## AuMn4Pd5 in C2/m, 197Au Mössbauer spectrum
r²SCAN results
gold quadrupole splitting Δ: 1.50 mm/s
electric field gradient V_zz at Au: 12.6 ×10²¹ V/m²
EFG asymmetry parameter η at the Au site: 0.91

## AgCuHgSnTe4 in I-4
GW (G₀W₀@HSE06) results
calculated smallest valence-to-conduction band separation at the same k-point: 0.37 eV

## Ni2PtSi in P4/mmm
r²SCAN results
electric field gradient V_zz at Si: 0.35 ×10²¹ V/m²

## AgAuCr2Se4 in P-6m2
r2SCAN + SOC results
Cr orbital magnetic moment (spin quantization axis along c): 0.014 Bohr magnetons
orbital magnetic moment of chromium with spins along the a axis: -0.010 Bohr magnetons

## Ag2F6P in C2/c
r²SCAN results
CIE 1976 lightness: 54
CIE a*: 17
CIELAB yellow-blue coordinate b*: 38
CIELAB chroma: 41

## CoMn2Si in I4/mmm
r2SCAN + SOC results
orbital magnetic moment of cobalt with spins along the a axis: 0.038 Bohr magnetons

## film of Bi2S3 (100) on CeO2 (110)
r2SCAN+rVV10 with HSE06 band edges results
conduction-band edge of the film above that of the substrate: -0.73 eV

## As4Fe3V in Pm
r2SCAN + SOC results
magnetic anisotropy constant K: 0.20 MJ/m³
magnetocrystalline anisotropy (MCA): 0.036 meV per magnetic atom
anisotropy field B_a: 1.6 T
κ (magnetic hardness): 1.62
upper bound on (BH)_max: 19 kJ/m³

## FeNbV in Imma
r2SCAN + SOC results
orbital magnetic moment of niobium with spins along the a axis: -0.013 Bohr magnetons
orbital magnetic moment of vanadium with spins along the a axis: -0.014 Bohr magnetons
orbital magnetic moment of iron with spins along the a axis: 0.036 Bohr magnetons
Fe orbital magnetic moment (spin quantization axis along c): 0.041 Bohr magnetons

## Zr2NiIr in Amm2
r²SCAN results
Ir NQCC (absolute value): 468 MHz
position of the highest-frequency peak in the iridium NQR spectrum: 237 MHz

## HoPt2In in P63/mmc
r²SCAN results
electric field gradient V_zz at Pt: -15.7 ×10²¹ V/m²
EFG asymmetry parameter η at the Pt site: 0.00

## antipolar orthorhombic HfO2, Er replacing Hf (ErHf), in the growth that favours it most
r2SCAN with HSE06 band edges results
formation energy at the VBM for charge state 0: 1.80 eV
formation energy at the VBM for charge state -1: 2.65 eV

## IrF5 in C2/c
r2SCAN+rVV10 results
electric field gradient V_zz at Ir: -43.6 ×10²¹ V/m²
EFG asymmetry parameter η at the Ir site: 0.38
Ir NQCC (absolute value): 861 MHz
position of the highest-frequency peak in the iridium NQR spectrum: 441 MHz

## Co3O8Te in C2/m
r2SCAN+U+rVV10 results
modulus of rigidity: 56.6 GPa
Young modulus: 139 GPa
Poisson's coefficient ν: 0.22
density ρ: 5.67 g cm⁻³
bulk modulus: 46.9 GPa
A_U: 12

## As4GeSi2 in I-42m
r²SCAN results
per-axis rms displacement of Ge atoms from equilibrium at 298 K: 0.091 Å
per-axis rms displacement of Si atoms from equilibrium at 298 K: 0.089 Å
per-axis rms displacement of As atoms from equilibrium at 298 K: 0.091 Å

## CaFeO12P3Sn in R3c, at 300 K
r2SCAN+U results
κ_lat: 2.2 W/(m K)
isotope-pure lattice thermal conductivity (LTC): 2.2 W/(m K)
κ_L at 100 nm grain size: 1.9 W/(m K)
lattice thermal diffusivity α_L: 1.0 mm²/s
heat-capacity-weighted phonon–phonon linewidth in per cent of frequency: 3.3

## GaIr2Zn2 in P4/mbm, 193Ir Mössbauer spectrum
r²SCAN results
iridium quadrupole splitting Δ: -0.11 mm/s
electric field gradient V_zz at Ir: -0.67 ×10²¹ V/m²
EFG asymmetry parameter η at the Ir site: 0.73

## Br6IrTl in C2/m
r2SCAN+rVV10 results
electric field gradient V_zz at Ir: 13.5 ×10²¹ V/m²
EFG asymmetry parameter η at the Ir site: 0.29
Ir NQCC (absolute value): 267 MHz
position of the highest-frequency peak in the iridium NQR spectrum: 135 MHz

## FeHfRuZr in F-43m
r²SCAN results
Curie-Weiss temperature θ_CW: 20 K

## Cu2AlBS4 in I-4
GW (G₀W₀@r2SCAN) results
calculated smallest valence-to-conduction band separation at the same k-point: 3.20 eV
calculated E_g^SOC: 3.19 eV
calculated lowest direct bandgap including spin-orbit interaction: 3.19 eV

## amorphous Ta0.48Bi0.29Ge0.12La0.11O2.04
r²SCAN results
remark: a learned potential made the glass
static k value: 22.050

## ZrAuAl in P-6m2
r²SCAN results
Au NQCC (absolute value): 426 MHz
position of the highest-frequency peak in the gold NQR spectrum: 213 MHz

## CoCr2Ru in Immm
r2SCAN + SOC results
magnetic anisotropy constant K: 1.07 MJ/m³
magnetocrystalline anisotropy (MCA): 0.11 meV per magnetic atom

## DyO3V in P21/c
r2SCAN+U shifted to the HSE06 gap results
static refractive index n(0): 2.15
electronic contribution to the dielectric constant: 4.64
real refractive index (589 nm): 2.24
Δn (long-wavelength limit): 0.099
birefringence at 589 nm: 0.178
V-number: 14